crystal & symmetry & system & method & remark & result \\
\hline
Ta2PdS6 & C2/m & vanadium substitutional on tantalum, with 25% vanadium & rVV10 & - & mean density of states in a window of roughly ±0.4 eV centred on EF 0.184 states/eV per atom \\
Co3Pt3Ni2 & Immm & - & EAM (force field) & - & Hill shear modulus 59.16 GPa; modulus of elasticity (Hill average) 162.2 GPa; VRH Poisson's ratio 0.371; polycrystalline longitudinal sound velocity 4.397 km s⁻¹; aggregate shear-wave velocity VS 1.990 km s⁻¹; θD from elastic constants 290.1 K \\
CaZn2GaSi & I-4m2 & Pb substituting for Ga, 1 in 5 & DFT (r2SCAN) & doubtful & ΔE_sub 1.02 eV \\
Ca3PdAg2 & P4/mmm & - & hybrid DFT (HSE06) & - & mean density of states in a window of roughly ±0.4 eV centred on EF 0.465 states/eV per atom \\
LiBa3Ta2O9 & P-3m1 & niobium substitutional on tantalum, 1 out of 6 & hybrid DFT (HSE06) & - & ΔE_sub 0.65 eV \\
α-tantalum hemicarbide & P-3m1 & cadmium substitutional on tantalum, 1 out of 18 & hybrid DFT (HSE06) & - & mean density of states in a window of roughly ±0.4 eV centred on EF 0.201 states/eV per atom \\
NbCoAl(010) surface & Pnma & film thickness 5.8 Å & MS0 & doubtful: it includes the strain energy of another functional's geometry & E_surf 2.37 J m-2 \\
CoPdNi & P3m1 & gold substitutional on palladium (site 1 of 4), with 25% gold & DFT-LDA & - & mean density of states in a window of roughly ±0.4 eV centred on EF 1.303 states/eV per atom; spin polarization around the Fermi energy -57.65 %; maximum local spin moment 1.742 Bohr magnetons \\
Sc4In2O & I4/mmm & (001) surface, 22.6 Å film & DFT (r2SCAN) & - & mean density of states in a window of roughly ±0.2 eV centred on EF 0.469 states/eV per atom \\
HfSnS4 & P3m1 & niobium substitutional on hafnium (site 1 of 2), 1 out of 6 & vdW-DF2 & - & theoretical largest energy gap near the Fermi level 0.668 eV; theoretical energy of the lowest unoccupied state relative to the highest occupied state 0.000 eV \\
MnGeTe3 & R-3 & sheet, 2L & r2SCAN+rVV10 & - & mean density of states in a window of roughly ±0.2 eV centred on EF 0.418 states/eV per atom; spin polarization around the Fermi energy 99.86 %; maximum local spin moment 4.278 Bohr magnetons \\
Sc2Pd2Ga & Immm & neutral antisite gallium on the palladium sublattice, 30-atom supercell & DFT (PBEsol) & - & mean density of states in a window of roughly ±0.4 eV centred on EF 0.704 states/eV per atom \\